DFT results

tetragonal silver zinc indium oxide AgZn$_{2}$InO$_{4}$ in I-42m / PBEsol+D3(BJ) / formation energy -1.16 eV/atom
hexagonal Ti$_{2}$RhPtGa$_{2}$ intermetallic in P-6m2 / SevenNet-l3i5 (machine-learned potential) / formation energy -0.76 eV/atom